compound; functional; remark; result
an O vacancy holding two H in amorphous Ga-Zn oxide (Ga:Zn = 1:5); DD-PBE0; "a learned potential made the glass; not checked against measurements"; "standard deviation over sites of the reaction energy per H of filling the vacancy from H2 gas (charge 0 when empty and 0 when filled, Fermi level at the conduction band minimum) 0.24 eV; standard deviation over sites of the reaction energy per H of filling the vacancy from H2 gas (charge +2 when empty and 0 when filled, Fermi level at the conduction band minimum) 0.34 eV"
O vacancy holding one H in amorphous In-Sn oxide (In:Sn = 9:1); r2SCAN meta-GGA; "a learned potential made the glass; not checked against measurements"; "standard deviation over sites of the reaction energy per H of filling the vacancy from H2 gas (charge 0 when empty and +1 when filled, Fermi level at the conduction band minimum) 0.32 eV; standard deviation over sites of the reaction energy per H of filling the vacancy from H2 gas (charge +2 when empty and +1 when filled, Fermi level at the conduction band minimum) 0.41 eV"